Compound & System & Functional & Enthalpy of solution of Sc substituting for Ge [eV] & Solution energy of Sc on the Ge site at saturation [eV] & Relaxation volume of Sc on the Ge site [Å³] & Solute–vacancy binding energy of Sc substituting for Ge [eV] \\
\hline
MnP-type NiGe & dilute limit of Sc doping & r²SCAN & -0.68 & 1.45 & 4.3 & 0.79 \\